Simulation summary

SiH4 adsorbed on fluorinated monoclinic HfO2(-111), with 18.3 F per nm², coverage 0.76 per nm², intact by RPBE-D3//r²SCAN+rVV10 (remark: not checked against measurements; the surface is metastable, as it has a lower form) => ΔE$_{ads}$ (negative means binding) -0.15 eV
NO adsorbed on bare Ni(111), coverage 1.20 per nm², intact by rev-vdW-DF2 (remark: the same calculation in r2SCAN+rVV10 missed its lab check) => ΔE$_{ads}$ (negative means binding) -2.66 eV
H$_2$O adsorbed on Co(0001) precovered with 1 ML H in fcc hollows, 1.19 intact molecules per nm² by r²SCAN+rVV10 (remark: not checked against measurements) => ΔE$_{ads}$ (negative means binding) -0.16 eV
Ti(OiPr)4 adsorbed on bare Ge(100), with buckled dimers (p(2×2)), 0.39 intact molecules per nm² by rev-vdW-DF2//r²SCAN+rVV10 (remark: the same calculation in r2SCAN+rVV10 missed its lab check) => ΔE$_{ads}$ (negative means binding) -1.50 eV
SiH(NMe2)3 adsorbed on θ-TaN(0001), with a full layer of NH in the places of the next N, coverage 1.12 per nm², intact by rev-vdW-DF2 (remark: not checked against measurements; an idealized termination) => ΔE$_{ads}$ (negative means binding) -0.60 eV
Al(CH$_3$)$_3$_ads on rhodium (111) by RPBE//rev-vdW-DF2 (remark: the same calculation in rev-vdW-DF2 missed its lab check) => binding energy to the surface (negative if bound) -0.86 eV, reaction energy of formation from solid aluminum, gaseous CH$_4$ and gaseous H$_2$ 1.24 eV
HfCl4 adsorbed on bare amorphous Al2O3, coverage 0.90 per nm², intact by r²SCAN+rVV10 (remark: not checked against measurements; one small patch, and a learned potential made the glass; at best metastable, as a reacted form is lower in r2SCAN+rVV10) => ΔE$_{ads}$ (negative means binding) -3.08 eV
SiMe3(NEt2) adsorbed on Si(100)-(2×1), with one OH and one H on each dimer, and every OH on the same side of the row, 0.85 intact molecules per nm² by HSE06-D3//r²SCAN+rVV10 (remark: not checked against measurements) => ΔE$_{ads}$ (negative means binding) -0.87 eV
SiH2(NEt2)2 adsorbed on α-quartz SiO2(0001) with 9.7 geminal silanols per nm², 0.70 intact molecules per nm² by RPBE-D3//r²SCAN+rVV10 (remark: the same calculation in r2SCAN+rVV10 missed its lab check) => ΔE$_{ads}$ (negative means binding) -0.70 eV
F atom adsorbed on the Si-terminated NbSi$_2$(10$\bar{1}$2) surface by rev-vdW-DF2 (remark: this method missed its lab check) => binding energy to the surface (negative if bound) -5.16 eV, ΔE$_{form}$ (ref. HF(g) and H$_2$(g)) -1.26 eV
Hf(MeCp)2Me(OMe) adsorbed on bare TiN(100), 0.56 intact molecules per nm² by r²SCAN+rVV10 (remark: this method missed its lab check) => ΔE$_{ads}$ (negative means binding) -1.41 eV
1,2,4-triazole adsorbed on Ru(0001), with a full layer of H in fcc hollows, 0.99 intact molecules per nm² by rev-vdW-DF2 (remark: not checked against measurements) => ΔE$_{ads}$ (negative means binding) -0.36 eV
tBuCOOH adsorbed on amorphous Si2N2O with 1.7 NH2, 3.4 OH and 3.4 NH per nm², 0.85 intact molecules per nm² by HSE06-D3//r²SCAN+rVV10 (remark: not checked against measurements; one small patch, and a learned potential made the glass; the surface is metastable, as it has a lower form) => ΔE$_{ads}$ (negative means binding) -1.14 eV
CH$_3$_ad on the NiAl(110) facet terminated by both Al and Ni and already bearing CH at a surface density of 6.4 nm⁻², slab area 0.94 × 10⁻¹⁴ cm² per cell by r²SCAN+rVV10//rev-vdW-DF2 (remark: the same calculation in rev-vdW-DF2 missed its lab check on clean surfaces; the layer rearranges into a lower form than its reference) => binding energy to the surface (negative if bound) -1.74 eV, shift in adsorption energy vs. the clean surface (positive if weaker) -0.05 eV
MeCN adsorbed on bare Cu(111), 1.14 intact molecules per nm² by rev-vdW-DF2 (remark: the same calculation in r2SCAN+rVV10 missed its lab check) => ΔE$_{ads}$ (negative means binding) -0.48 eV
SiCl$_4$ on fluorinated wurtzite ZnO(10$\bar{1}$0) with 11.9 F/nm², 0.75 intact molecules per nm² by RPA+rSE@PBEsol//r²SCAN+rVV10 (remark: not checked against measurements; the surface is metastable, as it has a lower form; at best metastable, as a reacted form is lower in r2SCAN+rVV10) => ΔE$_{ads}$ (negative means binding) -0.48 eV